DFT results

compound & symmetry & system & theory & result \\
\hline
surface reaction SiHCl$_{3}$(a) → SiCl$_{3}$(a) + H(a) on the Si termination of TaSi$_{2}$(10$\bar{1}$2) in the presence of 11.8 preadsorbed Si atoms per nm² & - & cell cross-section 1.53 nm^2 & RPBE//rev-vdW-DF2 & energy of the activated complex relative to the reactant in the gas phase 0.86 eV \\
Ir & No. 225 & random distribution of As on the Ir sublattice, N$_{defects}$/N$_{sites}$ = 12.0/100 & PBEsol & rms displacement u$_{rms}$ of atoms from their lattice sites 0.10 Å; largest principal strain against the perfect crystal at equal volume, in any cell, uncertain by up to 2 points 0.3 % \\